DFT results

Ag2MgSiSe2S2 (Pc, monoclinic); PET-OMAD-S (machine-learned potential); bulk modulus B_0 53 GPa
MgLiSeI (R3m, rhombohedral); r²SCAN; mean atomic volume 28.7 Å^3/atom
GaNiO3 (P63/mmc, hexagonal), biaxially strained by +1% in the (11-20) plane; PBEsol; N(E) within ~0.2 eV of E_F 0.259 states/eV per atom; spin polarisation near the Fermi level 99.37 %; maximum local spin moment 0.769 μ_B; ΔE vs. the undeformed cell 1.205 meV per atom; mean in-plane stress (negative in compression) 1.808 GPa
AlAuPt2 (P4/mmm, tetragonal); r²SCAN (remark: doubtful); mean Fermi velocity ⟨v_F⟩ 4.903 10⁵ m/s
AgW5 (Cmmm, orthorhombic); r²SCAN; calculated VBM–CBM gap 0.00 eV
IrNb (P4/mmm, tetragonal); HSE06 (remark: without LO-TO splitting); highest Γ-point phonon frequency 211 cm^-1
Ga3Mg6Si2Ge (C2, monoclinic); LDA; N(E) within ~0.4 eV of E_F 0.216 states/eV per atom; enthalpy of mixing ΔH_mix from the Amm2 end members Mg2GaSi and Mg2GaGe 0.005 meV per atom
CuSrBaLiO4 (Pmmm, orthorhombic); HSEsol; CBM effective mass 1.22 m0
TiRuCoGa (F-43m), at 2 GPa; r²SCAN; calculated VBM–CBM gap 0.00 eV
HfTi2Si6 (C222); r²SCAN; E_form -0.48 eV per atom
MoVTi2N2 (Imm2, orthorhombic), -1% uniaxial strain parallel to [001]; r²SCAN; cell parameter a 4.035 angstrom; lattice constant b 4.256 angstrom; c 8.261 angstrom; density 6.336 g cm⁻³; mean nearest-neighbour distance 1.996 angstrom; shortest Ti–neighbor distance in the first coordination shell 2.005 angstrom
Al4SiGe3P4 (Cm, monoclinic); DD-r2SCANH; calculated minimum direct energy gap 1.530 eV
Be2LiNaAs2 (P-3m1, trigonal); PBEsol; lowest optical phonon frequency at Γ (imaginary shown as negative) 75.03 cm^-1; ⟨ε_∞⟩ 9.715; directionally averaged long-wavelength refractive index 3.117
Zn3CdBe3Te7 (R3m, rhombohedral); HISS; calculated VBM–CBM gap 2.63 eV
K2RbH2F (I4/mmm, tetragonal), biaxially strained by +0.75% in the (001) plane; PBEsol; mean atomic volume 22.2 Å^3/atom
Ag2NaRbSe2 (P-3m1, trigonal); PET-OMAD-S (machine-learned potential) (remark: without LO-TO splitting); highest Γ-point phonon frequency 172 cm^-1
Pt2TiLaGe2 (P-3m1, trigonal); MS-B86bl; E_form -1.05 eV per atom
PtB (P-3m1, trigonal); HSE06; N(E) within ~0.2 eV of E_F 0.057 states/eV per atom
LaPt4Zn (P-6m2); PBEsol; N(E) within ~0.2 eV of E_F 0.681 states/eV per atom; VRH shear modulus G 59.50 GPa; Young's modulus E in the Hill approximation 160.7 GPa; elastic stiffness constant C11 273.2 GPa; elastic stiffness constant C12 131.5 GPa; elastic stiffness constant C13 119.3 GPa
Mo5W3 (C2, monoclinic), fixed Ta3Mo5 cell; PBEsol; N(E) within ~0.2 eV of E_F 0.570 states/eV per atom
BaCu2As2 (P4/nmm); HSE06; E_form -0.62 eV per atom
Cd2BeS2Se (Imm2, orthorhombic); PBEsol; bulk modulus B_0 66 GPa
AlCo3W2 (Cmmm, orthorhombic); PET-OMat-S (machine-learned potential) (remark: without LO-TO splitting); highest Γ-point phonon frequency 420 cm^-1
NbScSr2O6 (C2/m, monoclinic), strained +3.6% in shear between [001] and [010]; r²SCAN; lowest optical phonon frequency at Γ (imaginary shown as negative) 21.76 cm^-1; ⟨ε_∞⟩ 4.519; directionally averaged long-wavelength refractive index 2.126